Compound & Symmetry & System & Functional & Remark & Result \\
\hline
Mn2CrSbO6(001) & No. 14 & outermost layer a half layer of Mn2O2, subsurface 2 O & r²SCAN+U & - & occupied surface-state level above the bulk VBM 0.75 eV; unoccupied surface-state position below the conduction band edge 0.48 eV; direction-averaged surface stress (tensile positive) 1.0 N/m \\
MnPSe3(10-11) & No. 148 & outermost layer P, subsurface Se & r²SCAN+rVV10 & - & occupied surface-state level above the bulk VBM 0.20 eV; unoccupied surface-state position below the conduction band edge 0.78 eV; direction-averaged surface stress (tensile positive) 0.5 N/m \\
Sr2GdRuO6(010) & No. 14 & outermost layer O, subsurface O and Sr & r2SCAN & - & occupied surface-state level above the bulk VBM 0.22 eV; direction-averaged surface stress (tensile positive) 0.4 N/m \\
α-KErW2O8(110) & - & outermost layer O, subsurface 2 O & r2SCAN & 4f levels left out & occupied surface-state level above the bulk VBM 0.43 eV; direction-averaged surface stress (tensile positive) 1.2 N/m \\
SrCaMn2O6 & Pmc21 & (110) surface, ending in O over half a plane of Mn and O & r²SCAN+U & - & occupied surface-state level above the bulk VBM 0.16 eV; direction-averaged surface stress (tensile positive) -0.8 N/m \\
Ba(OH)Br(100) & No. 62 & outermost layer H, subsurface Ba & r2SCAN & - & occupied surface-state level above the bulk VBM 0.13 eV; direction-averaged surface stress (tensile positive) 0.0 N/m \\
malayaite (CaSnSiO5) & - & (100) face, outermost layer O, subsurface O and CaSnSiO & r2SCAN & - & occupied surface-state level above the bulk VBM 0.49 eV; unoccupied surface-state position below the conduction band edge 0.80 eV; direction-averaged surface stress (tensile positive) 2.6 N/m \\
Ba2CoO4(001) & No. 62 & outermost layer Ba, subsurface 2 O & r²SCAN+U & - & occupied surface-state level above the bulk VBM 0.29 eV; direction-averaged surface stress (tensile positive) 0.4 N/m \\
LiZnPO4(100) & No. 33 & outermost layer LiZnO2, subsurface O & r2SCAN & - & occupied surface-state level above the bulk VBM 0.37 eV; direction-averaged surface stress (tensile positive) -0.3 N/m \\
CuWO4(221) & No. 2 & outermost layer 2 O, subsurface CuO & r2SCAN & - & occupied surface-state level above the bulk VBM 0.27 eV; direction-averaged surface stress (tensile positive) 0.9 N/m \\
Ca4FeN4 & Ibca & (101) surface, ending in half a plane of N over CaN & r2SCAN & - & occupied surface-state level above the bulk VBM 0.18 eV; unoccupied surface-state position below the conduction band edge 0.16 eV; direction-averaged surface stress (tensile positive) 0.5 N/m \\
Fe4O(PO4)2 & P21/c & (001) surface, ending in O over half a plane of Fe2O6 and FeP & r²SCAN+U & - & occupied surface-state level above the bulk VBM 0.10 eV; direction-averaged surface stress (tensile positive) 1.1 N/m \\
CsUO2(SeO3)Cl & P21/c & (010) surface, ending in half a plane of Cs over O, Cl, 2 O, USe, O, O, O, O, USe, 2 O, Cl, O, 2 Cs and O & r2SCAN & - & occupied surface-state level above the bulk VBM 0.15 eV; direction-averaged surface stress (tensile positive) 0.6 N/m \\
Aurivillius-phase Bi2W2O9(100) & No. 60 & outermost layer a half layer of O, subsurface O and W & r2SCAN & - & occupied surface-state level above the bulk VBM 0.10 eV; unoccupied surface-state position below the conduction band edge 0.61 eV; direction-averaged surface stress (tensile positive) 1.8 N/m \\
clinopyroxene CaMgGe2O6(001) & - & outermost layer O, subsurface O, O and Ge & r2SCAN & - & occupied surface-state level above the bulk VBM 0.15 eV; unoccupied surface-state position below the conduction band edge 0.21 eV; direction-averaged surface stress (tensile positive) 1.9 N/m \\
layered LiRhO2(10-17) & - & outermost layer a half layer of Li, subsurface O & r2SCAN & - & occupied surface-state level above the bulk VBM 0.21 eV; unoccupied surface-state position below the conduction band edge 0.57 eV; direction-averaged surface stress (tensile positive) 0.9 N/m \\
Ca5Al6O14(010) & No. 36 & outermost layer 2 O (out of CaO2), subsurface a half layer of Al2O2, Ca (out of CaO2) and 2 O & r2SCAN & - & occupied surface-state level above the bulk VBM 1.32 eV; unoccupied surface-state position below the conduction band edge 0.66 eV; direction-averaged surface stress (tensile positive) 0.3 N/m \\
CaLa2B10O19(100) & No. 5 & outermost layer B, subsurface O & r2SCAN & - & occupied surface-state level above the bulk VBM 0.50 eV; direction-averaged surface stress (tensile positive) 1.0 N/m \\
Zr2Ni2GaBi(101) & No. 122 & outermost layer a half layer of Ni, subsurface ZrBi, Ni and ZrGa & r2SCAN & - & occupied surface-state level above the bulk VBM 0.30 eV; direction-averaged surface stress (tensile positive) 1.8 N/m \\
LiIO3(110) & No. 33 & outermost layer O, subsurface I and O & r2SCAN & - & occupied surface-state level above the bulk VBM 0.18 eV; unoccupied surface-state position below the conduction band edge 0.15 eV; direction-averaged surface stress (tensile positive) 0.4 N/m \\
BaCa2Ge3O9 & P-1 & (01-1) surface, ending in 2 O over CaO & r2SCAN & - & occupied surface-state level above the bulk VBM 0.15 eV; direction-averaged surface stress (tensile positive) 0.4 N/m \\
Mg3PtO2(BO3)2 & C2/m & (11-1) surface, ending in O over 2 O & r2SCAN & - & occupied surface-state level above the bulk VBM 0.64 eV; unoccupied surface-state position below the conduction band edge 1.15 eV; direction-averaged surface stress (tensile positive) 0.4 N/m \\
MgSeO3·2H2O(001) & No. 14 & outermost layer O, subsurface OH & r2SCAN & - & occupied surface-state level above the bulk VBM 0.39 eV; direction-averaged surface stress (tensile positive) 0.4 N/m \\
TmPO4(110) & No. 141 & outermost layer 2 O, subsurface TmP & r2SCAN & 4f levels left out & occupied surface-state level above the bulk VBM 0.48 eV; unoccupied surface-state position below the conduction band edge 0.89 eV; direction-averaged surface stress (tensile positive) 2.2 N/m \\
Ba3GeO5 & P4/ncc & (101) surface, ending in half a plane of O over O, O, Ba2O, O, Ba2Ge2, O, Ba2O, O, O, 2 O and O & r2SCAN & - & occupied surface-state level above the bulk VBM 0.14 eV; unoccupied surface-state position below the conduction band edge 0.67 eV; direction-averaged surface stress (tensile positive) 0.3 N/m \\
Zn2SiO4 & R-3 & (21-31) surface, ending in Zn over Zn and 3 O & r2SCAN & - & occupied surface-state level above the bulk VBM 1.00 eV; direction-averaged surface stress (tensile positive) 0.1 N/m \\
Sn7GeO16(100) & No. 71 & outermost layer 4 O, subsurface Sn7GeO8 & r2SCAN & - & occupied surface-state level above the bulk VBM 0.57 eV; direction-averaged surface stress (tensile positive) 0.8 N/m \\
K2AgTaS4(010) & No. 70 & outermost layer 2 S, subsurface K2AgTa & r²SCAN+rVV10 & - & occupied surface-state level above the bulk VBM 0.53 eV; direction-averaged surface stress (tensile positive) -0.2 N/m \\
BiInS3(102) & No. 62 & outermost layer S, subsurface Bi & r²SCAN+rVV10 & - & occupied surface-state level above the bulk VBM 0.16 eV; unoccupied surface-state position below the conduction band edge 0.18 eV; direction-averaged surface stress (tensile positive) 0.2 N/m \\
Al2GeO5(100) & No. 63 & outermost layer Al2GeO5, subsurface Al2GeO5 & r2SCAN & - & occupied surface-state level above the bulk VBM 0.16 eV; unoccupied surface-state position below the conduction band edge 0.49 eV; direction-averaged surface stress (tensile positive) 3.2 N/m \\
Na3MgHP2O8(101) & No. 2 & outermost layer a half layer of NaH, subsurface NaO & r2SCAN & - & occupied surface-state level above the bulk VBM 0.16 eV; direction-averaged surface stress (tensile positive) 0.7 N/m \\
B2 CsCl(110) & - & outermost layer CsCl, subsurface CsCl & r²SCAN+rVV10 & - & occupied surface-state level above the bulk VBM 0.35 eV; direction-averaged surface stress (tensile positive) 0.3 N/m \\